Computed values

Within r²SCAN with spin–orbit coupling, Sr<sub>2</sub>LaSbO<sub>6</sub> in P2<sub>1</sub>/c is found to have a valence spin splitting of 0.00 meV, a valence spin splitting coefficient α of 0.00 eV Å, a conduction spin splitting of 0.00 meV and a conduction spin splitting coefficient α of 0.00 eV Å.
Within r²SCAN+U, Ti13O22 in P-1 is found to have a calculated band gap of 0.78 eV.